Computed values

r2SCAN with HSE06 band edges predicts that Cl on S's site in CaCuSF [P4/nmm] (in the growth that favours it most) (remark: further charges may be stable) has a defect formation energy at mid-gap of 1.90 eV. r2SCAN+rVV10 with HSE06 band edges predicts that the point defect Fe_Ga in GaAl3Sb4 [P-43m] (at the chemical potential limit most favorable to the defect) has a defect formation energy at mid-gap of 1.51 eV. r2SCAN+rVV10 with HSE06 band edges gives the point defect La_Ca in CaYCuTeSe2 [Cmcm] (at the chemical potential limit most favorable to the defect) a defect formation energy at mid-gap of 0.39 eV. r2SCAN with HSE06 band edges gives the point defect Ga_Zn in ZnGa2SiAs4 [I-42m] (at the chemical potential limit most favorable to the defect) a defect formation energy at mid-gap of 0.43 eV. r2SCAN with HSE06 band edges predicts that the point defect Va_Si in CaMg3SiN4 [I41/a] (at the chemical potential limit most favorable to the defect) (remark: further charges may be stable) has a defect formation energy at mid-gap of 6.41 eV. r2SCAN+rVV10 with HSE06 band edges gives the point defect Si_i in Ge2SiS4 [P21/c] (at the chemical potential limit most favorable to the defect) (remark: further charges may be stable) a defect formation energy at mid-gap of 2.53 eV. r2SCAN+rVV10 with HSE06 band edges gives F on S's site in HfS2 [R-3m] (site 6c at 0 0 0.21, in the growth that favours it most) a defect formation energy at mid-gap of 0.20 eV. r2SCAN with HSE06 band edges predicts that Se vacancy in AgCuCdSiSe4 [I-4] (in the growth that favours it most) has a defect formation energy at mid-gap of 1.76 eV. r2SCAN with HSE06 band edges gives the point defect Y_i in Y4Zr3O12 [P-1] (at the chemical potential limit most favorable to the defect) (remark: further charges may be stable) a defect formation energy at mid-gap of 0.79 eV. r2SCAN+rVV10 with HSE06 band edges gives the point defect Va_In in InAsSe3 [Cmc21] (at the chemical potential limit most favorable to the defect) (remark: further charges may be stable) a defect formation energy at mid-gap of 0.60 eV. r2SCAN+rVV10 with HSE06 band edges predicts that O on Se's site in BiSe2 [C2/m] (site 4i at 0.31 0 0.38, in the growth that favours it most) has a defect formation energy at mid-gap of 0.68 eV. r2SCAN with HSE06 band edges predicts that Br on Te's site in IrSbTe [P213] (in the growth that favours it most) (remark: further charges may be stable) has a defect formation energy at mid-gap of 1.24 eV. r2SCAN+rVV10 with HSE06 band edges predicts that the point defect Li_Mg in MgCdZn2Se4 [I-42m] (at the chemical potential limit most favorable to the defect) (remark: further charges may be stable) has a defect formation energy at mid-gap of 0.13 eV. r2SCAN with HSE06 band edges gives the point defect Va_Ag in La2Ag2O2TeSe [P4mm] (at the chemical potential limit most favorable to the defect) (remark: further charges may be stable) a defect formation energy at mid-gap of -0.32 eV. r2SCAN+rVV10 with HSE06 band edges predicts that the point defect P_i in Sr3In2P4 [Pnnm] (at the chemical potential limit most favorable to the defect) has a defect formation energy at mid-gap of 1.55 eV. r2SCAN with HSE06 band edges predicts that the point defect Va_O in Pb2ZrTiO6 (lead zirconate titanate 50/50) [I4mm] (Wyckoff position 2a at (0, 0, 0.45), chemical potentials most favourable to the defect) (remark: further charges may be stable) has a defect formation energy at mid-gap of 0.42 eV.